Simulation summary

MgScNO [Pbcm] (P = 4.5 GPa) was studied in PET-MAD-S 1.6 (machine-learned potential), where its cell volume per atom equals 11.9 Å³/atom.
Within PET-OMAD-S+D3(BJ) (machine-learned potential), Al2PAs [P-4m2] is found to have a cell volume per atom of 21.1 Å³/atom.
Within DFT (r2SCAN), PbMn₂N₃ [Cmcm] is found to have a cell volume per atom of 13.8 Å³/atom.
Within PET-OMAD-S+D3(BJ) (machine-learned potential), Na₅HF₄ [C2/m] (ε_biax = +1% in the (010) plane) is found to have a cell volume per atom of 12.3 Å³/atom.